Calculations on randomly distributed Pd_Al substitutional defects in Al₃Pd₂ (space group No. 164) (mean over directions with stationary atoms, defect-to-lattice-site ratio 6.0:100, or 10% of the aluminum positions) with PBEsol + Kubo-Greenwood (remark: not checked against measurements) yield a residual electrical resistivity of 42.5 μΩ-cm and a specific residual resistivity of the defects ρ0/c of 7.1 μΩ cm per % of sites.
With PBEsol + Kubo-Greenwood, we obtain for carbon atoms inserted at random interstitial positions in cobalt (Co) (space group No. 194) (3.1 for every 100 sites of the host lattice, starting from ferromagnetic order, stationary atoms, mean over transport directions, conductivities of both spins summed) (remark: not checked against measurements; spin mixing could raise it; functionals differ widely on it) a residual electrical resistivity of 15.7 μΩ-cm and a specific residual resistivity of the defects ρ0/c of 5.0 μΩ cm per % of sites.
With LDA + Kubo-Greenwood on PBEsol geometries, we obtain for antisite disorder in NiSi (space group Pnma) (long-range order parameter 0.90, where 1 is ordered and 0 random, atoms at rest, averaged over directions) (remark: not checked against measurements) a residual electrical resistivity of 58.6 μΩ-cm.
With r2SCAN + Kubo-Greenwood on PBEsol geometries, we obtain for amorphous solid Cu₆₅Al₃₅ (melt-quenched, static structure) (remark: this method missed its lab check on glasses; one sample is partly crystalline; a learned potential made the glass) a residual electrical resistivity of 75.3 μΩ-cm.